{"formula": "Fe-Co-Al compound FeCo3Al4", "sg": "P4/mmm", "xc": "r²SCAN", "mean Bader atomic volume of iron [Å3]": 17.3, "mean Bader atomic volume of cobalt [Å3]": 18.0, "mean Bader atomic volume of aluminum [Å3]": 5.5}
{"formula": "Sc-Ni-Zn compound Sc4NiZn", "sg": "F-43m", "xc": "r²SCAN", "density of states at the Fermi level [per eV per atom]": 1.02}
{"formula": "TeSe", "sg": "P1", "xc": "r2SCAN+rVV10", "11 component of the elastic stiffness tensor in Voigt notation [GPa]": 28.9, "12 component of the elastic stiffness tensor in Voigt notation [GPa]": 10.0, "13 component of the elastic stiffness tensor in Voigt notation [GPa]": 21.7, "22 component of the elastic stiffness tensor in Voigt notation [GPa]": 26.6, "23 component of the elastic stiffness tensor in Voigt notation [GPa]": 24.4, "33 component of the elastic stiffness tensor in Voigt notation [GPa]": 76.8}
{"formula": "hafnium platinum aluminum silicide Hf3PtAl3Si2", "sg": "P-62m", "xc": "r²SCAN", "shear modulus [GPa]": 57.2, "Young modulus [GPa]": 152, "Poisson's ratio": 0.33, "calculated density [g cm⁻³]": 9.62, "inverse volume compressibility [GPa]": 147, "elastic anisotropy index Aᵁ": 0.70}
{"formula": "BrCoF", "sg": "C2/m", "xc": "r2SCAN+U+rVV10", "Co 3d orbital occupancy per atom": 7.2, "centroid of the occupied Co 3d PDOS (E_VBM = 0) [eV]": -3.39, "Br 4p orbital occupancy per atom": 5.5, "centroid of the occupied Br 4p PDOS (E_VBM = 0) [eV]": -2.30, "F 2p orbital occupancy per atom": 5.7, "centroid of the occupied F 2p PDOS (E_VBM = 0) [eV]": -4.67}
{"formula": "F2MnSeTl", "sg": "P4/mmm", "xc": "r²SCAN", "unscreened free-carrier plasma energy ħω_p [eV]": 5.13, "minimum Drude plasma frequency over polarization directions [eV]": 0.15, "lowest plasmon excitation energy [eV]": 3.62, "interband threshold energy E_ib [eV]": 0.75, "width Δ(ħω) of the transparency band above the plasmon [eV]": 0.00, "α_s (opaque sample) [%]": 49}
{"formula": "strontium iron germanide SrFe6Ge6", "sg": "P6/mmm", "xc": "r²SCAN", "unscreened free-carrier plasma energy ħω_p [eV]": 1.82, "minimum Drude plasma frequency over polarization directions [eV]": 1.69, "lowest plasmon excitation energy [eV]": 16.92, "α_s (opaque sample) [%]": 46, "visible transmittance T_vis at a film thickness of 10 nm [%]": 22, "hyperbolic window width [eV]": 0.00}
{"formula": "CsZnAlAs2", "sg": "Cmme", "xc": "r2SCAN+rVV10 shifted to the HSE06 gap", "theoretical absorption threshold measured from the band-gap energy [eV]": 0.90, "absorption threshold for vertical transitions at α = 10 μm⁻¹ [eV]": 2.76, "α at 589 nm (direct transitions only) [per μm]": 0.13, "maximum theoretical PV efficiency for a 0.5-micrometer-thick absorber (direct absorption only) [%]": 9.8}